DFT results

- HfZrO4 (Pc), Al on Zr's site next to W on Hf's site, polar orthorhombic phase, Hf and Zr in alternate (001) planes, charge -2, spin 3/2, about C1 symmetry, nucleus: Hf with 7 O at 2.05 to 2.23 Å, 3.44 Å from the atom with the most spin: PBEsol on HSE06 geometries net spin on the atom (in its Voronoi cell) 0.014 electrons
- gallium phosphide, defect pair of N substituting for P and a H interstitial, charge 0, spin 1/2, about C3v symmetry, nucleus: P with 4 Ga at 2.35 to 2.36 Å, 5.81 Å from the atom with the most spin, mean of 3 alike: HSE06 net spin on the atom (in its Voronoi cell) 0.018 electrons, net s spin on the atom (in its PAW sphere) 0.003 electrons, net p spin on the atom (in its PAW sphere) 0.008 electrons
- bixbyite yttrium oxide, defect pair of N substituting for O and an O-site vacancy, charge 0, spin 1/2, about C1 symmetry, nucleus: Y with 4 O at 2.19 to 2.38 Å and 1 N at 2.20 Å, 3.71 Å from the atom with the most spin: DD-PBE0 on HSE06 geometries net spin on the atom (in its Voronoi cell) 0.116 electrons
- polar orthorhombic hafnium oxide (Pca21), defect pair of F substituting for O and Ti substituting for Hf, charge 0, spin 1/2, on the O site with 3 Hf at a mean 2.10 Å, about C1 symmetry, nucleus: Ti with 6 O at 2.04 to 2.39 Å and 1 F at 2.15 Å, part of the defect and with the most spin: DD-PBE0 on HSE06 geometries (remark: the electron may be partly the host's own) net spin on the atom (in its Voronoi cell) 0.906 electrons